Ho2Cu3ScO6 [P63/mcm] was studied in hybrid DFT (HSE06) (remark: 4f levels left out), where its computed band gap equals 3.84 eV.

Within DFT (r2SCAN), ErSc4SbAs4 [I4/m] (remark: 4f levels left out) is found to have a computed band gap of 0.00 eV.

Within DFT (PBEsol), KSc5Ir4Au2 [P4/mmm] is found to have a computed band gap of 0.00 eV.

Within hybrid DFT (HSE06), anhydrite (CaSO4) [Cmcm] is found to have a computed band gap of 8.18 eV.

Within DFT (r2SCAN), Mg31Pd2Zr15O64 [Pm] is found to have a computed band gap of 1.06 eV.

Within hybrid DFT (HSE06), Nb11Mo6ReO48 [P1] is found to have a computed band gap of 1.25 eV.

LaY2TaO7 [Cmcm] was studied in hybrid DFT (HSE06), where its computed band gap equals 5.28 eV.

RbK2NaMg6Sn2O12 [Cmcm] was studied in r2SCAN+rVV10, where its computed band gap equals 4.12 eV.